Within r²SCAN, intermetallic Mg$_8$Sn$_2$Bi [C2/m, monoclinic] (remark: metallic, and in good metals electrons carry most of the heat) is found to have a bulk/shear modulus ratio of 2.10, a v$_l$ of 3.86 km s⁻¹, a v$_t$ of 2.08 km s⁻¹, an average acoustic velocity of 2.32 km s⁻¹, a characteristic Debye temperature Θ of 241 K and a minimum lattice thermal conductivity of 0.54 W m⁻¹ K⁻¹.
Within r²SCAN, Cu$_2$La$_2$O$_2$SeS [P4mm, tetragonal] is found to have a bulk/shear modulus ratio of 2.15, a v$_l$ of 4.63 km s⁻¹, a v$_t$ of 2.48 km s⁻¹, an average acoustic velocity of 2.77 km s⁻¹, a characteristic Debye temperature Θ of 318 K and a minimum lattice thermal conductivity of 0.79 W m⁻¹ K⁻¹.
Within r²SCAN, Sc5RuZn4 [P4/mmm] (remark: metallic, and in good metals electrons carry most of the heat) is found to have a bulk/shear modulus ratio of 1.68, a v$_l$ of 5.55 km s⁻¹, a v$_t$ of 3.19 km s⁻¹, an average acoustic velocity of 3.55 km s⁻¹, a characteristic Debye temperature Θ of 403 K and a minimum lattice thermal conductivity of 0.96 W m⁻¹ K⁻¹.
Within r²SCAN, LiEuTiO$_4$ (lithium europium titanium oxide) [Pbcm, orthorhombic] is found to have a bulk/shear modulus ratio of 2.22, a v$_l$ of 5.81 km s⁻¹, a v$_t$ of 3.08 km s⁻¹, an average acoustic velocity of 3.45 km s⁻¹, a characteristic Debye temperature Θ of 452 K and a minimum lattice thermal conductivity of 1.3 W m⁻¹ K⁻¹.
Within r²SCAN, Sc2InSe [P63/mmc] (remark: metallic, and in good metals electrons carry most of the heat) is found to have a bulk/shear modulus ratio of 1.74, a v$_l$ of 5.01 km s⁻¹, a v$_t$ of 2.85 km s⁻¹, an average acoustic velocity of 3.17 km s⁻¹, a characteristic Debye temperature Θ of 334 K and a minimum lattice thermal conductivity of 0.75 W m⁻¹ K⁻¹.
Within r²SCAN, Ba$_2$RuO$_3$ (barium ruthenium oxide) [Immm, orthorhombic] is found to have a bulk/shear modulus ratio of 2.60, a v$_l$ of 4.70 km s⁻¹, a v$_t$ of 2.37 km s⁻¹, an average acoustic velocity of 2.66 km s⁻¹, a characteristic Debye temperature Θ of 304 K and a minimum lattice thermal conductivity of 0.78 W m⁻¹ K⁻¹.
NaLa$_2$C$_3$O$_9$F [P$\bar{6}$m2, hexagonal] was studied in r²SCAN, where its bulk/shear modulus ratio equals 2.57, its v$_l$ equals 5.91 km s⁻¹, its v$_t$ equals 2.99 km s⁻¹, its average acoustic velocity equals 3.35 km s⁻¹, its characteristic Debye temperature Θ equals 434 K and its minimum lattice thermal conductivity equals 1.2 W m⁻¹ K⁻¹.
RbVO$_9$S$_2$ [P2$_1$2$_1$2$_1$, orthorhombic] was studied in r²SCAN, where its bulk/shear modulus ratio equals 1.67, its v$_l$ equals 4.06 km s⁻¹, its v$_t$ equals 2.35 km s⁻¹, its average acoustic velocity equals 2.60 km s⁻¹, its characteristic Debye temperature Θ equals 319 K and its minimum lattice thermal conductivity equals 0.83 W m⁻¹ K⁻¹.
Sc$_3$Se$_4$ (scandium selenide) [R$\bar{3}$m, rhombohedral] was studied in r²SCAN+rVV10 (remark: metallic, and in good metals electrons carry most of the heat), where its bulk/shear modulus ratio equals 1.98, its v$_l$ equals 3.91 km s⁻¹, its v$_t$ equals 2.15 km s⁻¹, its average acoustic velocity equals 2.40 km s⁻¹, its characteristic Debye temperature Θ equals 251 K and its minimum lattice thermal conductivity equals 0.56 W m⁻¹ K⁻¹.
C13H23BN2 [P21] was studied in r²SCAN+rVV10, where its bulk/shear modulus ratio equals 1.90, its v$_l$ equals 4.21 km s⁻¹, its v$_t$ equals 2.34 km s⁻¹, its average acoustic velocity equals 2.61 km s⁻¹, its characteristic Debye temperature Θ equals 398 K and its minimum lattice thermal conductivity equals 1.3 W m⁻¹ K⁻¹.
DyCo₂Ge₂ [I4/mmm, tetragonal] was studied in r²SCAN (remark: metallic, and in good metals electrons carry most of the heat), where its bulk/shear modulus ratio equals 1.70, its v$_l$ equals 4.98 km s⁻¹, its v$_t$ equals 2.86 km s⁻¹, its average acoustic velocity equals 3.18 km s⁻¹, its characteristic Debye temperature Θ equals 378 K and its minimum lattice thermal conductivity equals 0.95 W m⁻¹ K⁻¹.
intermetallic GaAlBi$_2$ [I$\bar{4}$2d, tetragonal] was studied in r²SCAN+rVV10 (remark: metallic, and in good metals electrons carry most of the heat), where its bulk/shear modulus ratio equals 1.79, its v$_l$ equals 3.43 km s⁻¹, its v$_t$ equals 1.94 km s⁻¹, its average acoustic velocity equals 2.16 km s⁻¹, its characteristic Debye temperature Θ equals 203 K and its minimum lattice thermal conductivity equals 0.41 W m⁻¹ K⁻¹.
Within r²SCAN, intermetallic PdAgZn$_2$ [P4/mmm, tetragonal] (remark: metallic, and in good metals electrons carry most of the heat) is found to have a bulk/shear modulus ratio of 4.72, a v$_l$ of 4.09 km s⁻¹, a v$_t$ of 1.66 km s⁻¹, an average acoustic velocity of 1.88 km s⁻¹, a characteristic Debye temperature Θ of 229 K and a minimum lattice thermal conductivity of 0.69 W m⁻¹ K⁻¹.
Within r²SCAN+rVV10, Fe$_2$SeS [P4mm, tetragonal] is found to have a bulk/shear modulus ratio of 1.49, a v$_l$ of 3.51 km s⁻¹, a v$_t$ of 2.09 km s⁻¹, an average acoustic velocity of 2.32 km s⁻¹, a characteristic Debye temperature Θ of 255 K and a minimum lattice thermal conductivity of 0.59 W m⁻¹ K⁻¹.
Within r²SCAN, ZrPS [Immm, orthorhombic] (remark: metallic, and in good metals electrons carry most of the heat) is found to have a bulk/shear modulus ratio of 1.57, a v$_l$ of 6.87 km s⁻¹, a v$_t$ of 4.03 km s⁻¹, an average acoustic velocity of 4.47 km s⁻¹, a characteristic Debye temperature Θ of 506 K and a minimum lattice thermal conductivity of 1.2 W m⁻¹ K⁻¹.
Within r²SCAN, intermetallic Ba$_4$AlSn$_3$ [Pmm2, orthorhombic] (remark: metallic, and in good metals electrons carry most of the heat) is found to have a bulk/shear modulus ratio of 1.62, a v$_l$ of 3.29 km s⁻¹, a v$_t$ of 1.92 km s⁻¹, an average acoustic velocity of 2.13 km s⁻¹, a characteristic Debye temperature Θ of 186 K and a minimum lattice thermal conductivity of 0.34 W m⁻¹ K⁻¹.
intermetallic Mg$_4$Pd$_2$Ag$_3$ [P$\bar{3}$m1, trigonal] was studied in r²SCAN (remark: metallic, and in good metals electrons carry most of the heat), where its bulk/shear modulus ratio equals 3.98, its v$_l$ equals 4.07 km s⁻¹, its v$_t$ equals 1.77 km s⁻¹, its average acoustic velocity equals 1.99 km s⁻¹, its characteristic Debye temperature Θ equals 231 K and its minimum lattice thermal conductivity equals 0.64 W m⁻¹ K⁻¹.
Within r²SCAN, intermetallic IrAu$_8$ [I4/mmm, tetragonal] (remark: metallic, and in good metals electrons carry most of the heat) is found to have a bulk/shear modulus ratio of 9.97, a v$_l$ of 3.18 km s⁻¹, a v$_t$ of 0.95 km s⁻¹, an average acoustic velocity of 1.08 km s⁻¹, a characteristic Debye temperature Θ of 125 K and a minimum lattice thermal conductivity of 0.43 W m⁻¹ K⁻¹.
Within r²SCAN, intermetallic ZrPt$_5$Ga [P4/mmm, tetragonal] (remark: metallic, and in good metals electrons carry most of the heat) is found to have a bulk/shear modulus ratio of 2.38, a v$_l$ of 4.48 km s⁻¹, a v$_t$ of 2.33 km s⁻¹, an average acoustic velocity of 2.60 km s⁻¹, a characteristic Debye temperature Θ of 305 K and a minimum lattice thermal conductivity of 0.79 W m⁻¹ K⁻¹.
PtO$_4$ [C2/m, monoclinic] was studied in r²SCAN+rVV10, where its bulk/shear modulus ratio equals 1.68, its v$_l$ equals 3.55 km s⁻¹, its v$_t$ equals 2.04 km s⁻¹, its average acoustic velocity equals 2.27 km s⁻¹, its characteristic Debye temperature Θ equals 287 K and its minimum lattice thermal conductivity equals 0.76 W m⁻¹ K⁻¹.
Within r²SCAN+U, Ta$_3$VP$_6$O$_{24}$ [P1, triclinic] is found to have a bulk/shear modulus ratio of 1.63, a v$_l$ of 5.72 km s⁻¹, a v$_t$ of 3.32 km s⁻¹, an average acoustic velocity of 3.68 km s⁻¹, a characteristic Debye temperature Θ of 454 K and a minimum lattice thermal conductivity of 1.2 W m⁻¹ K⁻¹.
intermetallic SrRhZn$_{11}$ [C2/m, monoclinic] was studied in r²SCAN (remark: metallic, and in good metals electrons carry most of the heat), where its bulk/shear modulus ratio equals 2.52, its v$_l$ equals 4.16 km s⁻¹, its v$_t$ equals 2.12 km s⁻¹, its average acoustic velocity equals 2.38 km s⁻¹, its characteristic Debye temperature Θ equals 282 K and its minimum lattice thermal conductivity equals 0.74 W m⁻¹ K⁻¹.
ZrMnCoP$_2$ (zirconium manganese cobalt phosphide) [I$\bar{4}$m2, tetragonal] was studied in r²SCAN (remark: metallic, and in good metals electrons carry most of the heat), where its bulk/shear modulus ratio equals 1.75, its v$_l$ equals 7.35 km s⁻¹, its v$_t$ equals 4.19 km s⁻¹, its average acoustic velocity equals 4.66 km s⁻¹, its characteristic Debye temperature Θ equals 593 K and its minimum lattice thermal conductivity equals 1.6 W m⁻¹ K⁻¹.
Within r²SCAN, intermetallic Ti$_2$Nb$_5$Mo$_4$ [C2/m, monoclinic] (remark: metallic, and in good metals electrons carry most of the heat) is found to have a bulk/shear modulus ratio of 5.34, a v$_l$ of 5.21 km s⁻¹, a v$_t$ of 2.02 km s⁻¹, an average acoustic velocity of 2.29 km s⁻¹, a characteristic Debye temperature Θ of 266 K and a minimum lattice thermal conductivity of 0.78 W m⁻¹ K⁻¹.